Simulation summary

crystal; space group; case; method; result
AlGaN2; Amm2; -; PBE+D4; calculated band gap 1.55 eV
Nb₃Cu; Pm-3m, #221; -; DFT (PBEsol); "density of states within about 0.2 eV of the Fermi level 1.220 states/eV per atom; mean Fermi velocity 3.844 10⁵ m/s"
Al4As3P; P3m1; -; GFN1-xTB (tight binding); lowest optical phonon at the zone centre (negative if imaginary) 40.38 cm⁻¹
SnGeSi₁₂; R3m, #160; biaxially strained by -1.5% in the (0001) plane; DFT (PBEsol); strain normal to the (0001) plane 0.743 %